First-principles data

Compound; Space group; System; Theory; Remark; Result
Ag4Ba2SrCaBi4; C2/m, #12; -; DFT (r2SCAN); -; density of states within about 0.4 eV of the Fermi level 0.059 states/eV per atom
Fe2AlGe (iron aluminum germanide); P4/mmm, #123; P4/mmm order with 67% unlike pairs; DFT (r2SCAN); -; "density of states within about 0.4 eV of the Fermi level 0.782 states/eV per atom; spin polarisation near the Fermi level -25.87 %; largest spin moment on one atom 0.152 μB"
Pt3Ni5Ge3Si5; Cm; at 3 GPa; DFT (r2SCAN); -; density of states within about 0.4 eV of the Fermi level 0.294 states/eV per atom
Ta-Nb-Mo-W compound TaNb2Mo2W6; Cm, #8; -3% biaxial strain in the (100) plane; hybrid DFT (HSE06); -; "density of states within about 0.4 eV of the Fermi level 0.352 states/eV per atom; energy relative to the unstrained cell 48.66 meV/atom; mean in-plane stress, positive in tension -16.15 GPa"
K7CuO4 (potassium copper oxide); Imm2, #44; on the lattice of K7NaO4; DFT (PBEsol); -; density of states within about 0.4 eV of the Fermi level 0.405 states/eV per atom
Nb-Cu-Co-Al compound NbCu2CoAl2; Pmma, #51; +2% uniaxial strain along [010]; WC; -; density of states within about 0.4 eV of the Fermi level 0.586 states/eV per atom
Te3As4; R-3m, #166; +3% uniaxial strain along [0001], other dimensions held; BEEF-vdW; doubtful: the k-mesh, or the interpolation on it, may be too coarse; density of states within about 0.4 eV of the Fermi level 0.188 states/eV per atom
Mn-Pd compound Mn7Pd9; I4/mmm, #139; -; DFT (PBEsol); not the ground state; "density of states within about 0.4 eV of the Fermi level 0.485 states/eV per atom; spin polarisation near the Fermi level -19.83 %; largest spin moment on one atom 3.897 μB"
ZrNbPd12Sb2 (zirconium niobium palladium antimonide); I4/mmm, #139; +1.6% uniaxial strain along [100], other dimensions held; DFT (r2SCAN); -; "density of states within about 0.4 eV of the Fermi level 0.466 states/eV per atom; energy relative to the unstrained cell 2.777 meV/atom; uniaxial stress, positive in tension 3.433 GPa"
Hg-Sn-Bi compound HgSnBi2; Fm-3m, #225; -; DFT-LDA; -; density of states within about 0.4 eV of the Fermi level 0.557 states/eV per atom
Hf4SiC3; P63/mmc; -; hybrid DFT (HSE06); doubtful; density of states within about 0.4 eV of the Fermi level 0.166 states/eV per atom
Ir-Rh-Ni-Al compound IrRhNi4Al6; I4mm, #107; -; MS2; -; density of states within about 0.4 eV of the Fermi level 0.441 states/eV per atom
C12H8N2Te4; P-1, #2; +1% biaxial strain in the (001) plane; HSE06+D3(BJ); -; "density of states within about 0.4 eV of the Fermi level 0.072 states/eV per atom; energy relative to the unstrained cell 0.195 meV/atom; mean in-plane stress, positive in tension 0.309 GPa"
HfTi2PdNi3P4; Pm, #6; -; SCAN; -; density of states within about 0.4 eV of the Fermi level 0.335 states/eV per atom
Sn4S5Se2Te; P3m1, #156; -2.25% uniaxial strain along [11-20], other dimensions held; SOGGA; -; density of states within about 0.4 eV of the Fermi level 0.163 states/eV per atom
W2IrRh3Al2; Cmcm; -; DFT (r2SCAN); -; "density of states within about 0.4 eV of the Fermi level 0.319 states/eV per atom; energy relative to the I4mm order -0.888 meV/atom"